Computed values

r2SCAN gives Y7FeAl24O48 in C2 a density of 4.10 g/cm3, an energy relative to the most stable decomposition products of 59 meV atom⁻¹ and a cohesive energy of the solid of 6.56 eV atom⁻¹.

r2SCAN gives YNbSi in No. 129 a density of 5.57 g/cm3, an energy relative to the most stable decomposition products of -37 meV atom⁻¹, a cohesive energy of the solid of 5.79 eV atom⁻¹ and a Fermi-level density of states of 0.35 per eV per atom.

r²SCAN+rVV10 gives SrGa₂Se₄ (strontium selenogallate) in No. 66 a density of 4.85 g/cm3, an energy relative to the most stable decomposition products of 5 meV atom⁻¹ and a cohesive energy of the solid of 3.92 eV atom⁻¹.

r²SCAN+rVV10 gives Zr3GeTe3 in R3m a density of 6.67 g/cm3, an energy relative to the most stable decomposition products of 120 meV atom⁻¹, a cohesive energy of the solid of 5.15 eV atom⁻¹ and a Fermi-level density of states of 0.64 per eV per atom.

r²SCAN+rVV10 gives BaAg₅ in No. 191 a density of 8.46 g/cm3, an energy relative to the most stable decomposition products of -10 meV atom⁻¹, a cohesive energy of the solid of 3.16 eV atom⁻¹ and a Fermi-level density of states of 0.57 per eV per atom.

r2SCAN predicts that HfTa₃N₆ in No. 11 has a density of 13.15 g/cm3, an energy relative to the most stable decomposition products of 49 meV atom⁻¹, a cohesive energy of the solid of 7.25 eV atom⁻¹ and a Fermi-level density of states of 0.13 per eV per atom.

r2SCAN predicts that LiNi₂F₅ in No. 63 has a density of 3.91 g/cm3, an energy relative to the most stable decomposition products of 63 meV atom⁻¹ and a cohesive energy of the solid of 4.33 eV atom⁻¹.

r2SCAN gives Zn₂Ga₂O₅ in No. 160 a density of 5.94 g/cm3, an energy relative to the most stable decomposition products of 89 meV atom⁻¹ and a cohesive energy of the solid of 4.38 eV atom⁻¹.